DFT results

## Ge(110) with a full layer of F, one on each top Ge atom, etch step (*Ge)(*GeF)GeF2 + H(g) → (*Ge)GeHF2 + *GeF• (H• breaking the Ge-Ge chain bond; once the site has reacted with 1 F2), 1.36 nm² cell
r2SCAN+rVV10 results
d_Ge-H (new bond, product): 1.52 Å